Computed values

Q: What does HSE06 give for Zr₄GeC₂As (space group P6̄m2)?
A: The formation energy is -1.05 eV/atom.

Q: What does LAK give for magnesium nitride chloride (space group R3̄m) (remark: doubtful: it includes the strain energy of another functional's geometry)?
A: The formation energy is -1.37 eV/atom.

Q: What does r²SCAN+rVV10 give for Ba3Mn2O8 (space group R-3m)?
A: The formation energy is -2.63 eV/atom.

Q: What does PBEsol give for intermetallic LaNiAl (space group C2/m)?
A: The formation energy is -0.52 eV/atom.

Task: estimate the r²SCAN result for YBS₃ (space group C2/m).
Answer: formation energy -1.35 eV/atom

Q: What does PBEsol give for Ta2MoN3 (space group P-62c)?
A: The formation energy is -0.98 eV/atom.

Q: What does LDA give for intermetallic Ti₂TaCu₃ (space group Pmmm)?
A: The formation energy is -0.01 eV/atom.

Q: What does LDA give for barium stannate (space group Cmcm) (remark: doubtful: it includes the strain energy of another functional's geometry)?
A: The formation energy is -2.53 eV/atom.

Q: What does HSE06 give for SnSrSSe (space group Pmm2)?
A: The formation energy is -1.33 eV/atom.

Task: estimate the WC result for Ca₂Zn₂SiAl (space group P6̄m2) (remark: doubtful: it includes the strain energy of another functional's geometry).
Answer: formation energy -0.33 eV/atom

Q: What does LDA give for Al₅As₂Sb₃ (space group Imm2)?
A: The formation energy is -0.30 eV/atom.

Q: What does LAK give for CdZnSr₂C₄N₈ (space group Amm2) (remark: doubtful: it includes the strain energy of another functional's geometry)?
A: The formation energy is -0.62 eV/atom.